Simulation summary

Cu₂MgSr in P6₃/mmc, #194, neutral C interstitial defect (Cᵢ), 32-atom cell; DFT (r2SCAN); maximum atomic displacement in the host lattice: 0.423 Å
Si₄C₃Ge in Pmn2₁, #31, neutral vacant Si site (VSi) (next to 3 C), 32-atom cell; DFT (r2SCAN); maximum atomic displacement in the host lattice: 1.925 Å
CsGeO6I in P312, neutral F interstitial, 27-atom cell; DFT (r2SCAN); maximum atomic displacement in the host lattice: 0.029 Å
AlIn₃N₃P in P3m1, #156, neutral interstitial N (Nᵢ), 32-atom cell; DFT (r2SCAN); maximum atomic displacement in the host lattice: 1.017 Å
MoKCs₂F₆ in Fm3̄m, #225, neutral interstitial Cs (Csᵢ), 30-atom cell; DFT (r2SCAN); maximum atomic displacement in the host lattice: 0.703 Å
Y8Ru in P-62m, neutral Y vacancy (14-fold site), 27-atom cell; DFT (r2SCAN); maximum atomic displacement in the host lattice: 0.637 Å
CuZrSc₄ in P4/mmm, #123, neutral N interstitial defect (Nᵢ), 24-atom cell; DFT (r2SCAN); maximum atomic displacement in the host lattice: 0.208 Å
Zr6BI12 in R-3, neutral B interstitial, 38-atom cell; DFT (r2SCAN); maximum atomic displacement in the host lattice: 0.764 Å